compound  symmetry  system  theory  result
stannite-type CdCu2GeTe4  -  +1.5% shear strain between [110] and [001]  HSE06  calculated min. direct gap 0.717 eV; E(ε) − E(0) -0.072 meV per atom; shear stress τ 0.483 GPa
titanium tin sulfide (TiSn3S8)  R-3m  +2% biaxial strain in the (11-20) plane  mBJ  calculated min. direct gap 1.249 eV